Calculated properties

* SnHg2SiAs4 (No. 82): HSE06 with spin-orbit coupling HSE06 band gap reduction due to spin-orbit coupling 0.00 eV
* SnHgCa (No. 186): HSE06 with spin-orbit coupling HSE06 band gap reduction due to spin-orbit coupling 0.00 eV
* TaZrSb (No. 62): HSE06 with spin-orbit coupling HSE06 band gap reduction due to spin-orbit coupling 0.00 eV
* bismuth antimonide (No. 160): HSE06 with spin-orbit coupling HSE06 band gap reduction due to spin-orbit coupling 0.08 eV, band gap calculated using HSE06 without spin–orbit coupling 0.08 eV
* Ag6BaAs2 (No. 123): HSE06 with spin-orbit coupling HSE06 band gap reduction due to spin-orbit coupling 0.00 eV
* rhombohedral antimony (No. 166): HSE06 with spin-orbit coupling HSE06 band gap reduction due to spin-orbit coupling 0.00 eV, band gap calculated using HSE06 without spin–orbit coupling 0.00 eV
* Mg2BiN (R-3m): HSE06 with spin-orbit coupling HSE06 band gap reduction due to spin-orbit coupling 0.00 eV
* Bi4Hg3Sb2 (No. 2): HSE06 with spin-orbit coupling HSE06 band gap reduction due to spin-orbit coupling 0.00 eV